Calculated properties

GGA-PBEsol run on Bi2 Cl1 La1 O4 in P4/mmm, No. 123, -0.5% equibiaxial strain in (001) finished: directional harmonic mean hole mass ⟨1/m_h*⟩⁻¹ = 0.960 m₀, optical transition energy (median) = 6.059 eV, E_strain = 0.703 meV/atom, average of the two in-plane principal stresses (tension taken as positive) = -1.096 GPa
r2SCAN+D4 run on C₈H₂₆Al₂N₄ in P1̄, No. 2 (remark: doubtful: the cell isn't fully relaxed) finished: directional harmonic mean hole mass ⟨1/m_h*⟩⁻¹ = 2.987 m₀